DFT results

HSE06 gives the (001) facet of Mg₃MoN₃ [Cmcm] (11.1 Å film) (remark: doubtful: it includes the strain energy of another functional's geometry) a surface energy γ of 0.95 J m-2. SevenNet-l3i5 (machine-learned potential) predicts that the (110) facet of FePdAl₂ [P4/mmm] (4.1 Å film) has a surface energy γ of 1.72 J m-2. MS0 predicts that the (010) facet of AuAg₄Al [Cmmm] (12.5 Å film) (remark: doubtful: it includes the strain energy of another functional's geometry) has a surface energy γ of 1.04 J m-2. r²SCAN+rVV10 predicts that the (10-10) surface of FeCo3Pd2 [P-3m1] (9.0 Å film) (remark: doubtful: it includes the strain energy of another functional's geometry) has a surface energy γ of 2.17 J m-2.